First-principles data

compound, space group, functional, remark, highest optical phonon frequency at Γ [1/cm]
HfGeSi4N8, No. 160, PET-MAD-S 1.6 (machine-learned potential), without LO-TO splitting, 934
tungsten titanium germanide WTiGe2, No. 25, PET-MAD-S 1.6 (machine-learned potential), without LO-TO splitting, 326